{"formula": "the gas-phase reaction RhCp(CO)(PMe3) → RhCp(PMe3) + CO", "xc": "PBE0-D3(BJ)", "d(Rh-C) to the leaving ligand in the reactant [Å]": 1.810, "Wiberg-Mayer bond order to the leaving group (total)": 1.19, "relaxed force constant (1/compliance constant) of the scissile bond [N/m]": 388, "Q_Bader(L), L = leaving ligand, reactant geometry [e]": -0.26, "bond snapping energy (electronic, unrelaxed fragments) [kJ/mol]": 282}